Compound & Space group & Theory & Result \\
\hline
tetragonal BaMg$_2$PtIn & I4mm & DFT-r2SCAN & electron occupation of the 5p subshell per barium atom 6.0; occupied Ba 5p band centre relative to E$_F$ -13.67 eV; electron occupation of the 5d subshell per platinum atom 9.5; occupied Pt 5d band centre relative to E$_F$ -2.96 eV; electron occupation of the 5s subshell per indium atom 1.7; occupied In 5s band centre relative to E$_F$ -5.47 eV \\
Rb2ThRe2N6 & C2/m & DFT-r2SCAN & electron density-of-states effective mass 1.6 m₀; effective density of states in the conduction band at 300 K 4.9e+19 per cm³; gap to the next-higher conduction band 0.93 eV; effective mass of holes 1.5 m₀; density-of-states mass m$_d$* for holes 2.1 m₀; effective density of states at the valence band edge at 300 K 7.5e+19 per cm³ \\